First-principles data

[HISS] interstitial O in a non-crystalline In-Ga-Zn mixed oxide (In:Ga:Zn = 3:1:2 by moles of metal) (remark: a learned potential made the glass; not checked against measurements, and a related check on crystals missed): σ of ε(0/-2) over sites = 0.18 eV, site-to-site spread (1σ) in the (0/-2) defect level position above E_v = 0.18 eV
[HSE06 (relaxed in HSE06)] V_O in amorphous In-Ga-Zn-O (In:Ga:Zn = 3:2:1 at. ratio) (remark: a learned potential made the glass; not checked against measurements; the RPA puts such levels lower in energy; some of its traps are shallow in r2SCAN, and may ionise in a larger cell; at some sites another trap is over 1 eV lower): σ of ε(+2/0) over sites, after any downhill hop at each charge = 0.25 eV
[HSE06 (relaxed in HSE06)] a-SnO2 with interstitial H (remark: a learned potential made the glass; not checked against measurements; the RPA puts such levels lower in energy): width (standard deviation) of the distribution of (+1/-1) transition levels over sites (charge -1 limited to the hydride form) = 0.28 eV
[DFT (r2SCAN)] V_O in amorphous In-Al-Zn-O (In:Al:Zn = 3:1:2 at. ratio) (remark: a learned potential made the glass; not checked against measurements; the RPA puts such levels lower in energy; some of its traps are shallow in r2SCAN, and may ionise in a larger cell): σ of ε(+2/0) over sites = 0.39 eV, σ of ε(+2/0) over sites, after any downhill hop at each charge = 0.36 eV, site-to-site standard deviation of the ε(+2/0) charge-transition level, both charge states at the same site = 0.34 eV